formula & symmetry & system & functional & remark & surface energy [J m-2] \\
\hline
Zr$_2$PdZn$_2$ & P4/mbm, #127 & (101) surface, 10.0 Å slab & HSE06 & doubtful: it includes the strain energy of another functional's geometry & 1.76 \\
TlHfSe2Cl & P21/m & (010) surface, 11.3 Å film & r2SCAN+rVV10 & - & 0.49 \\